Simulation summary

Compound & Space group & Functional & Remark & Result \\
\hline
Y$_{3}$FeSi$_{3}$ & C2/m & DFT-r2SCAN & - & net magnetic moment 0.0 μB/atom \\
Ce2TeF4 & R-3m & r2SCAN+U & - & electron density of states mass 44 m_e; effective density of conduction states at 300 K 7.4e+21 per cm³; distance to the next conduction band of its spin 0.00 eV; hole mass 0.91 m_e; hole density of states mass 2.3 m_e; effective density of valence states at 300 K 8.6e+19 per cm³ \\
Rh$_{6}$IrCu & P4/mmm & DFT-r2SCAN & metallic, and in good metals electrons carry most of the heat & bulk over shear modulus 1.95; longitudinal sound speed 5.86 km/s; transverse sound speed 3.23 km/s; mean sound speed 3.60 km/s; Debye temperature 450 K; minimum lattice thermal conductivity 1.2 W/(m K) \\
Ni$_{7}$Si & Fm$\bar{3}$m & DFT-r2SCAN & - & elastic constant (C11) 315 GPa; elastic constant (C12) 179 GPa; elastic constant (C44) 140 GPa \\
YNi$_{2}$Al$_{5}$ & Immm & DFT-r2SCAN & - & unscreened plasma energy of free electrons 5.09 eV; least unscreened plasma energy over polarisations 4.92 eV; lowest plasmon 15.64 eV; sunlight absorbed by an opaque piece 41 %; daylight through a 10 nm film 16 %; width of hyperbolic range 0.00 eV \\
Ti$_{3}$Cu & P4/mmm & DFT-r2SCAN & - & shear modulus 56.3 GPa; Young's modulus 147 GPa; Poisson ratio 0.31; density 5.48 g/cm³; hydrostatic bulk modulus 126 GPa; universal anisotropy index 0.72 \\
CsPb(BF$_{4}$)$_{3}$ & Cm & DFT-r2SCAN & - & distance to the next valence band 0.24 eV \\
NaFe(AsO$_{4}$)F & C2/c & DFT-HSE06 & - & sizes of the largest moments within atomic spheres (Fe) 4.08 μB \\